r²SCAN gives the neutral aluminum vacancy (site 1 of 2) in defect chalcopyrite ZnAl2Se4 (supercell of 35 atoms) a net spin moment of the cell of 1 μB and a largest spin moment on one atom of 0.243 μB. r2SCAN+rVV10 predicts that a substitutional lead impurity at the indium site (site 2 of 3) in In3GaTe4 [P3m1] (1 of 12 replaced) (remark: doubtful: the moment doesn't fit the electron count, so bands are partly filled on this k-mesh) has a net spin moment of the cell of 0.556 μB and a largest spin moment on one atom of 0.084 μB. PBEsol gives a substitutional silicon impurity at the arsenic site (site 3 of 3) in In2PAs [P3m1] (8.33% Si doping) (remark: doubtful: the moment doesn't fit the electron count, so bands are partly filled on this k-mesh) a net spin moment of the cell of 0.541 μB and a largest spin moment on one atom of 0.072 μB. PBEsol gives a substitutional nitrogen impurity at the oxygen site (next to 1 Ge) in Hf2GeSiO8 [I-4] (12.5% N doping) a net spin moment of the cell of 1 μB and a largest spin moment on one atom of 0.277 μB.